Calculated properties

compound & space group & system & method & result \\
\hline
AlMg2SbN4 & Pmn2_1 & - & HSE06 & volume per atom 12.5 A^3/atom \\
C18H10Cl2 & P-1 & at 2 GPa & HISS & calculated direct band gap 1.781 eV; m_h* (harmonic average over directions) 2.187 m0 \\